Formula & Space group & Method & net spin moment [μ_B/atom] \\
\hline
CaIrLa$_3$ & P$\bar{1}$ & DFT (r2SCAN) & 0.09 \\